r²SCAN predicts that In₈GaSn₅ in I4̄ has a mean Bader basin volume V_Bader of In of 26.4 Å³, a mean Bader basin volume V_Bader of Ga of 21.9 Å³ and a mean Bader basin volume V_Bader of Sn of 30.0 Å³. r²SCAN predicts that Ti₂TaPt₃ in Imma has a mean Bader basin volume V_Bader of Ti of 9.8 Å³, a mean Bader basin volume V_Bader of Ta of 13.7 Å³ and a mean Bader basin volume V_Bader of Pt of 20.1 Å³. r2SCAN+rVV10 gives Sr₆PS₄ in Cmcm a mean Bader basin volume V_Bader of Sr of 20.6 Å³, a mean Bader basin volume V_Bader of P of 46.9 Å³ and a mean Bader basin volume V_Bader of S of 35.6 Å³. r2SCAN+U predicts that CaFeF₄ in C2/c has a mean Bader basin volume V_Bader of Ca of 11.2 Å³, a mean Bader basin volume V_Bader of Fe of 10.3 Å³ and a mean Bader basin volume V_Bader of F of 13.9 Å³. r²SCAN predicts that MnRhSi in Pnma has a mean Bader basin volume V_Bader of Mn of 11.2 Å³, a mean Bader basin volume V_Bader of Rh of 18.3 Å³ and a mean Bader basin volume V_Bader of Si of 12.2 Å³. r2SCAN+rVV10 gives CsGdSeS in P6₃mc a mean Bader basin volume V_Bader of Cs of 36.2 Å³, a mean Bader basin volume V_Bader of Gd of 17.4 Å³, a mean Bader basin volume V_Bader of Se of 36.5 Å³ and a mean Bader basin volume V_Bader of S of 33.2 Å³. r²SCAN gives Sc₂MnAg in P4/mmm a mean Bader basin volume V_Bader of Sc of 12.6 Å³, a mean Bader basin volume V_Bader of Mn of 25.3 Å³ and a mean Bader basin volume V_Bader of Ag of 28.0 Å³. r²SCAN predicts that BaTiS₃ in Pnma has a mean Bader basin volume V_Bader of Ba of 25.2 Å³, a mean Bader basin volume V_Bader of Ti of 8.9 Å³ and a mean Bader basin volume V_Bader of S of 25.9 Å³. r2SCAN+U gives PuTiF₇ in P2₁ a mean Bader basin volume V_Bader of Pu of 17.7 Å³, a mean Bader basin volume V_Bader of Ti of 6.5 Å³ and a mean Bader basin volume V_Bader of F of 15.2 Å³. r2SCAN+rVV10 predicts that Tl₂CeCu₂Se₄ in C2/m has a mean Bader basin volume V_Bader of Tl of 29.9 Å³, a mean Bader basin volume V_Bader of Ce of 19.1 Å³, a mean Bader basin volume V_Bader of Cu of 13.8 Å³ and a mean Bader basin volume V_Bader of Se of 29.0 Å³. r2SCAN+rVV10 predicts that Tl₃Ba₂PaS₆ in C2/m has a mean Bader basin volume V_Bader of Tl of 32.7 Å³, a mean Bader basin volume V_Bader of Ba of 27.3 Å³, a mean Bader basin volume V_Bader of Pa of 18.9 Å³ and a mean Bader basin volume V_Bader of S of 31.4 Å³. r²SCAN gives Ca₃Mg₂Pd₄ in C2/m a mean Bader basin volume V_Bader of Ca of 15.2 Å³, a mean Bader basin volume V_Bader of Mg of 8.8 Å³ and a mean Bader basin volume V_Bader of Pd of 34.1 Å³. r²SCAN predicts that YScPd₂ in P4/mmm has a mean Bader basin volume V_Bader of Y of 14.7 Å³, a mean Bader basin volume V_Bader of Sc of 11.7 Å³ and a mean Bader basin volume V_Bader of Pd of 26.2 Å³. r²SCAN gives TaNb3N in P2/m a mean Bader basin volume V_Bader of Ta of 20.0 Å³, a mean Bader basin volume V_Bader of Nb of 16.0 Å³ and a mean Bader basin volume V_Bader of N of 10.0 Å³. r2SCAN+rVV10 predicts that Rb₃Sn₂I₅Cl₂ in I4/mmm has a mean Bader basin volume V_Bader of Rb of 33.4 Å³, a mean Bader basin volume V_Bader of Sn of 23.0 Å³, a mean Bader basin volume V_Bader of I of 54.1 Å³ and a mean Bader basin volume V_Bader of Cl of 40.6 Å³. r²SCAN gives Ni₃Rh₂Se₈ in C2/m a mean Bader basin volume V_Bader of Ni of 10.6 Å³, a mean Bader basin volume V_Bader of Rh of 15.9 Å³ and a mean Bader basin volume V_Bader of Se of 22.1 Å³.